PBEsol gives sulfur diffusion along the coincidence-site-lattice interface between iridium (111) and titanium-terminated TiN(111) (commensurate 16:13 interface supercell, rotated 13.9°, TiN strained 0.8%/0.8%) (remark: the same calculation in r2SCAN missed its lab check; an idealized interface) a relative energy of substitutional S, referenced to the most stable S state there of 0.07 eV, a relative energy of the substitutional S–vacancy pair on Ir sites, referenced to the most stable S state there of 0.00 eV and an interstitial or interstitialcy S defect energy, with the most stable S state there as zero of 0.76 eV.